DFT results

Task: estimate the r2SCAN, quasi-harmonic to first order result for YMgO (Cmce).
Answer: r2SCAN-calculated mean Grüneisen constant at 300 K 1.29

Q: What does r2SCAN, quasi-harmonic to first order give for CaPt3O6 (calcium platinum oxide) (Cmmm, No. 65)?
A: The r2SCAN-calculated mean Grüneisen constant at 300 K is 1.23, the (∂P/∂T)_V at 300 K (r2SCAN) is 3.15 MPa/K, the linear thermal expansion coefficient along the a axis at 300 K (r2SCAN) is 4.9 10⁻⁶/K, the coefficient of thermal expansion αb in the b direction at 300 K calculated with r2SCAN is 5.6 10⁻⁶/K and the αc (300 K, r²SCAN) is 5.2 10⁻⁶/K.

Q: What does r2SCAN, quasi-harmonic to first order give for NaN3 (R-3m)?
A: The r2SCAN-calculated mean Grüneisen constant at 300 K is 1.22.

Task: estimate the r2SCAN, quasi-harmonic to first order result for Pt2HfO6 (platinum hafnium oxide) (Pnnm, No. 58).
Answer: r2SCAN-calculated mean Grüneisen constant at 300 K 0.82 and (∂P/∂T)_V at 300 K (r2SCAN) 2.18 MPa/K

Task: estimate the r2SCAN, quasi-harmonic to first order result for ZnPtO2 (P42/mmc).
Answer: r2SCAN-calculated mean Grüneisen constant at 300 K 0.60 and (∂P/∂T)_V at 300 K (r2SCAN) 1.55 MPa/K